Computed values

Calculations on Bi8In3LuNb4O28 (P2/m, no. 10) with HSE yield a computed SOC-corrected band gap of 2.67 eV, a theoretical density of 8.11 g/cm^3 and an energy above the convex hull of competing phases of 53 meV atom⁻¹. Calculations on Cl6RbSc2 (C2/m, no. 12) with r²SCAN yield a magnetization M of 0.00 μB per atom.